DFT results

Task: estimate the r²SCAN, of the electrons alone, at long wavelengths result for Ba3HfNb4O15 (space group P4bm).
Answer: birefringence 0.056 and refractive index 2.221

Q: What does r2SCAN meta-GGA give for Mg2ZnSb2 (space group P3m1)?
A: The bulk modulus is 49 GPa.